Simulation summary

[r2SCAN] melt-quenched amorphous Hf₀.₅₉Al₀.₃Ta₀.₁₁O₁.₉₀₅ (remark: a learned potential made the glass): static dielectric constant = 15.4
[r2SCAN] amorphous In66Zn34 oxide (remark: a learned potential made the glass): static dielectric constant = 15.5
[r2SCAN] amorphous Ge42As15Sb12Se31 (remark: a learned potential made the glass): static dielectric constant = 21.2
[r2SCAN] melt-quenched amorphous Hf₀.₇₉Ta₀.₂₁O₂.₁₀₅ (remark: a learned potential made the glass): static dielectric constant = 18.3
[r2SCAN] melt-quenched amorphous Hf₀.₈₁Al₀.₁₃Ti₀.₀₆O₁.₉₃₅ (remark: a learned potential made the glass): static dielectric constant = 19.9
[r2SCAN] melt-quenched amorphous SiBaOxNy (Si:Ba = 88:12, O:N = 64:36) (remark: a learned potential made the glass): static dielectric constant = 7.18
[r2SCAN] amorphous Y86Nb14 oxide (remark: a learned potential made the glass): static dielectric constant = 19.3
[r2SCAN] melt-quenched amorphous Hf₀.₅₉Al₀.₄₁O₁.₇₉₅ (remark: a learned potential made the glass): static dielectric constant = 17.3
[r2SCAN] melt-quenched amorphous SiH (atomic ratio Si:H = 60:40, 1.854 g/cc) (remark: a learned potential made the glass): static dielectric constant = 9.86
[r2SCAN] melt-quenched amorphous Ge₀.₂₄P₀.₁₄Te₀.₃₃Se₀.₂₉ (remark: a learned potential made the glass): static dielectric constant = 15.3
[r2SCAN] melt-quenched amorphous Hf₀.₄₉Zr₀.₃₁Y₀.₁₁Si₀.₀₉O₁.₉₄₅ (remark: a learned potential made the glass): static dielectric constant = 18.1
[r2SCAN] melt-quenched amorphous Ta₀.₇₄Si₀.₁₄La₀.₁₂O₂.₃₁ (remark: a learned potential made the glass): static dielectric constant = 16.9